DFT results

Ga4N3As (P3m1, trigonal) was studied in r2SCAN meta-GGA, where its D(E) averaged from about 0.2 eV below to about 0.2 eV above EF equals 0.089 states/eV per atom.
the Ba-Zn-Al compound BaZnAl3 (I-4m2, tetragonal) was studied in r2SCAN-L, where its D(E) averaged from about 0.2 eV below to about 0.2 eV above EF equals 0.361 states/eV per atom.
Within PBEsol+D3, InSnSb (F-43m) is found to have a D(E) averaged from about 0.2 eV below to about 0.2 eV above EF of 0.649 states/eV per atom and a Fermi velocity averaged over the Fermi surface of 9.549 10⁵ m/s.
Within LDA (VWN), the W-Mo-Pt compound WMo2Pt (P42/mmc, tetragonal) is found to have a D(E) averaged from about 0.2 eV below to about 0.2 eV above EF of 0.933 states/eV per atom.